Simulation summary

## CaNi2Zn3 [P6/mmm, hexagonal], copper replacing nickel, 1 in 12
DFT-r2SCAN results
lattice parameter a: 8.937 Å
cell length c: 4.024 Å
mean distance between the dopant and its 6 nearest neighbours: 2.490 Å
ΔV_atom/V_atom: 0.472 %

## Ca2AlO4 [I4/mmm, tetragonal]
DFT-r2SCAN results
lattice parameter a: 3.681 Å
cell length c: 11.81 Å

## Nb2MnPd [P4/mmm, tetragonal], platinum replacing palladium, 1 in 8
DFT-r2SCAN results
lattice parameter a: 2.909 Å
cell length c: 7.245 Å
mean distance between the dopant and its 12 nearest neighbours: 2.889 Å
ΔV_atom/V_atom: 0.010 %

## Pd9CuBi2 [P4/mmm], Sb substituting for Bi, 1 in 4
DFT-r2SCAN results
lattice parameter a: 4.032 Å
cell length c: 11.83 Å
mean distance between the dopant and its 12 nearest neighbours: 2.843 Å
ΔV_atom/V_atom: -0.993 %

## gamma-Ti3O5 [C2/c, monoclinic], aluminum replacing oxygen (site 1 of 3), 1 in 20
DFT-r2SCAN results
lattice parameter a: 9.861 Å
b-axis lattice constant: 5.105 Å
cell length c: 7.351 Å
mean distance between the dopant and its 4 nearest neighbours: 1.874 Å
ΔV_atom/V_atom: 1.444 %

## SbAt3 [R-3], Ge substituting for Sb, 25% Ge
r2SCAN+D3(BJ) results
lattice parameter a: 7.487 Å
cell length c: 21.13 Å
mean distance between the dopant and its 6 nearest neighbours: 3.015 Å
ΔV_atom/V_atom: -3.481 %

## Ir3Ni [P4/mmm]
DFT-r2SCAN results
lattice parameter a: 2.704 Å
cell length c: 7.283 Å

## A15 Nb3Sn [Pm-3n, cubic], gold replacing niobium, 1 in 24
DFT-r2SCAN results
lattice parameter a: 5.300 Å
mean distance between the dopant and its 14 nearest neighbours: 3.115 Å
ΔV_atom/V_atom: -0.258 %

## Fe6GaSi [P4/mmm, tetragonal], osmium replacing iron (site 2 of 3), 4.17% Os
DFT-PBEsol results
lattice parameter a: 3.959 Å
cell length c: 5.653 Å
mean distance between the dopant and its 8 nearest neighbours: 2.487 Å
ΔV_atom/V_atom: 1.016 %

## Ga3Al3As2Sb4 [Pmm2], C substituting for As, 1 in 8
DFT-r2SCAN results
lattice parameter a: 4.185 Å
b-axis lattice constant: 12.64 Å
cell length c: 5.946 Å
mean distance between the dopant and its 4 nearest neighbours: 2.041 Å
ΔV_atom/V_atom: -2.650 %

## Hf3ZrN2 [C2/m]
DFT-r2SCAN results
lattice parameter a: 11.81 Å
b-axis lattice constant: 3.243 Å
cell length c: 11.22 Å

## ZrNbSb [Fmmm, orthorhombic]
DFT-r2SCAN results
lattice parameter a: 5.820 Å
b-axis lattice constant: 5.831 Å
cell length c: 14.99 Å
calculated density: 7.986 g/cm³
mean distance to the closest neighbouring atom: 2.923 Å
mean separation ⟨d⟩ between antimony and its 9 closest neighbors: 2.933 Å